First-principles data

With LDA, we obtain for a neutral O vacancy (3-fold site) in Ba2BiNbO6 (space group R3) (30-atom cell, from the pure elements) (remark: doubtful: it includes the strain energy of another functional's geometry) a formation energy of 4.2 eV. With HLE17, we obtain for a sheet of Na2PtI6 (space group R-3) (1 layer) an ionization potential of 7.8 eV.